DFT results

Crystal & System & Theory & Remark & Result \\
\hline
hydroxylated α-Al2O3(0001), with 15.3 bridging OH per nm² & band of the bend of CH bonded to two C (mixed with the C-C stretch of CH bonded to two C; bend of OH bonded to two Al and Hf; the 2nd highest in wavenumber of 7 such; one mode per cell) at the reacting site after the step O-H* + Hf(MeCp)2Me(OMe) → O-Hf(MeCp)2(OMe)* + CH4, 1.4 nm² cell & PBEsol & not checked against measurements; the product may have lower forms; rough, from few k-points & per-cell infrared absorption intensity summed over x and y in the surface plane 60 km/mol \\
H-terminated Si(100)-(2×1) (one H per dimer atom) & band of the skeletal bend at Si bonded to C, two O and Si (mixed with the skeletal bend at CH2 bonded to two C; the lower in wavenumber of 2 such; one mode per cell) at the reacting site after the step Si-H* + Si(nPr)(OMe)3 → Si-Si(nPr)(OMe)2* + MeOH, slab model with a cell area of 1.2 nm² & PBEsol & not checked against measurements; the product may have lower forms; less sure, as it couples to atoms that were held & infrared intensity per cell for polarization perpendicular to the surface 0.1 km/mol \\
amorphous SiO2 surface with 2.1 trimethylsiloxy and 2.1 OH groups per nm² & band of the antisymmetric Si-O stretch of O bonded to two Si (the highest in wavenumber of 3 such; one mode per cell), slab model with a cell area of 1.5 nm² & PBEsol & not checked against measurements; one small patch, and a learned potential made the glass; rough, from few k-points & per-cell infrared absorption intensity summed over x and y in the surface plane 320 km/mol \\
H-terminated Ge(100)-(2×1) (one H per dimer atom) & band of the symmetric C-H stretch of CH2 bonded to C and N (2 modes per cell) at the reacting site after the step Ge-H* + Hf(NEtMe)4 → Ge-Hf(NEtMe)3* + HNEtMe, slab model with a cell area of 1.3 nm² & rev-vdW-DF2 & not checked against measurements; the product may have lower forms & infrared intensity per cell for polarization perpendicular to the surface 13 km/mol \\